First-principles data

TiTaCo2Al4 (Pmm2, #25), niobium-on-tantalum substitution (NbTa), on 1 of 4 sublattice sites; BEEF-vdW; energy of substitution: -0.24 eV
CaYAgAl (F-43m, #216), (110) surface plane, film 5.1 angstroms in thickness; EV93; calculated band-gap energy: 0.00 eV
TbAu2Si2 (I4/mmm, #139), (100) surface plane, film 6.4 angstroms in thickness; DFT-PBEsol; average nearest-neighbor distance ⟨d_NN⟩: 2.570 Å; slab thickness between the outermost nuclei: 4.599 Å; separation of the closest pair of atoms: 2.360 Å
ordered Ba0.5Sr0.5PtIn2 (P-1, #2); SevenNet-l3i5 (machine-learned potential); v_t (polycrystal): 1.215 km/s; Debye temperature from elastic constants: 136.6 K
ordered Cs0.6Rb0.4I, (100)-oriented film, approximately 8 Å thick, {211} in cubic notation, with thallium replacing the outermost cesium; DFT-PBEsol; IP: 5.38 eV
Hf4ZnGa (P4/mcc, #124), (101) surface plane, film 4.0 angstroms in thickness; DFT (r2SCAN); density of states N(E) averaged over approximately E_F ± 0.2 eV: 1.078 states/eV per atom
MoNiAs (P-62m), Pb substituting for As (3-fold site), 1 in 9; DFT (r2SCAN); lattice parameter a: 6.025 Å; c: 3.935 Å; ⟨d⟩ from the doped site to its 3 NNs: 2.483 Å; ΔV/V (per-atom volumes): 2.895 %
CaMnIn4Se8 (R3m, #160), arsenic-on-selenium substitution (AsSe) (next to 4 In), on 1 of 16 sublattice sites; DFT (r2SCAN); energy of substitution: 1.37 eV